Calculated properties

polar orthorhombic (Pca21) ZrO2 with Sc on 3.12% of the cation sites and V on 3.12% of the cation sites, stress-free, one quasi-random Zr30ScVO64 cell, single domain, axis 1 the long one and 3 along the polarization as counted from fluorite | LDA (remark: not checked against measurements) | piezoelectric constant d33 -3.1 pm/V | piezoelectric constant d31 -2.6 pm/V | piezoelectric constant d32 -3.3 pm/V | piezoelectric constant d15 -2.7 pm/V | piezoelectric constant d24 9.4 pm/V | piezoelectric constant d33,f of a clamped film (along c) -5.06 pm/V
clean AlN(10-10) slab, surface Al atom (bonded to 3 N, and to Ru of the adsorbate; 0.2 Å below the adsorbate-free surface's top heavy atom; one of 2 alike) beside intact adsorbed RuCp2, areal coverage of 1.08 per square nanometer | r2SCAN+rVV10 (remark: partly dissociated, with a bond stretched by over 18%) | shortest bond length Al-N 1.81 Å | longest bond length Al-N 1.84 Å | bond length Al-Ru (to the adsorbate) 2.66 Å
gas-phase negative ion formation via e⁻ + Ta(O)H → TaO + H⁻ | r2SCAN-D4//ωB97X-D3(BJ) (remark: not checked against measurements; a ground state's spin is unsure) | thermochemical threshold energy at 0 K 2.07 eV
amorphous InGaZnO_x (In/Ga/Zn molar ratio 3/1/2), O atom (neighbours Zn at 2.02 Å (which has 4 O), Zn at 2.02 Å (4 O), In at 2.08 Å (5 O), In at 2.10 Å (5 O); 2.67 Å from the defect) at an O vacancy (charge +2; the missing O was bonded to 4 In; nearest metals In at 2.0 Å, In at 2.3 Å, In at 2.4 Å, In at 2.4 Å and Ga at 3.3 Å) | r2SCAN ΔSCF (remark: not checked against measurements; a learned potential made the glass; includes a lasting rearrangement of the glass; without the cell's charged background, about 0.2 eV higher per unit of positive charge) | core-level O 1s binding-energy shift (relative to its element's mean in the defect-free film) 0.82 eV
TiAl<sub>3</sub> (#139), Hf diffusion by exchange with a vacancy, Al-site substitutional–vacancy pair, vacancy also on the Al site | r²SCAN (remark: not checked against measurements; the host rearranges differently round the pair and the lone vacancy) | solute-vacancy binding energy (positive if they attract) 0.69 eV
[CoF(OH)(H<sub>2</sub>O)<sub>4</sub>]⁺ in aqueous solution, octahedral, spin multiplicity 1 | ωB97M-V/SMD//B3LYP-D4 with 12 explicit outer waters | total intrinsic atomic orbital charge on the outer waters 0.38 e
bare cubic TaN(100), distorted, butylphosphonic acid adsorbed, 1.54 nm² cell, gas at 10 Pa | transition-state theory on rev-vdW-DF2//r2SCAN+rVV10 (remark: not checked against measurements; a structure isn't fully relaxed; its electronic state is in doubt; the adsorbed molecule has all but reacted; the ideal slab's distortion is peculiar to this cell) | log10 of the equilibrium fractional coverage by the intact molecule, ignoring reactions (250 °C) 0.0
bare amorphous InGaZnO4, Ti atom (bonded to 4 Cl, and to 2 O of the surface) of intact adsorbed TiCl4, coverage 0.86 per nm² | HSE06 ΔSCF on r2SCAN+rVV10 geometries (remark: its lab check passed, but had no case like this; one small patch, and a learned potential made the glass; its calibration, in a metal, may not carry over; less sure, as electrons probably drifted into a level that the hole pulls down; less sure for a transition metal in a compound) | core-level Ti 2p3/2 binding energy (from the vacuum level of the adsorbate-free surface, calibrated to one measured line) 464.36 eV